Simulation summary

Compound; Space group; System; Functional; Surface energy [J/m2]
C37W35; #8; (100) facet; r2SCAN; 3.57
C5HfW4; #194; (20-21) facet; r2SCAN; 3.38